DFT results

Si in #227, interstitial B at the perfect 60° dislocation, Burgers vector 1/2⟨110⟩, line along ⟨110⟩, glide plane (111), core structure: glide set, with a 5/7 ring and its core atoms paired along the line, one defect per 15.4 Å of line / DFT-r2SCAN / shortest bond length of B at the dislocation core in the -1 charge state: 1.98 Å / Loewdin partial charge of the boron atom at the dislocation core, for overall defect charge -1: -0.81 e / distance of the lowest-energy site from the dislocation core centre, charge state -1: 1.5 Å / excess Voronoi volume of its most stable site in the clean dislocation core, for charge state -1: 6.2 %